DFT results

Q: What does r2SCAN+U give for Tl2NiMnO6 [Ibca]?
A: The bulk modulus K is 155 GPa.

Task: estimate the Boltzmann equation in PET-MAD, on a structure that the potential relaxed and DFT didn't result for Cu2GeO3 [Pnma] (temperature: 300).
Answer: relative coherence contribution to the lattice thermal conductivity at 300 K (BTE, machine-learned potential) 12.99 %, four-phonon scattering fraction for heat-carrying phonons at 300 K (BTE, MLIP) 14.6 %, phonon MFP at 50% of cumulative κL at 300 K from the Boltzmann transport equation with an MLIP 3.5 nm, κph(300 K) along a from Boltzmann transport with a machine-learned force field 4.19 W/(m·K), κL along b at 300 K (BTE, MLIP) 3.22 W/(m·K) and κph ∥ c (300 K, BTE, ML potential) 1.56 W/(m·K)